DFT results

* tetragonal Al2 Fe2 Y1 (I4/mmm), FM ordering: DFT-PBEsol net magnetic moment 0.25 μB/atom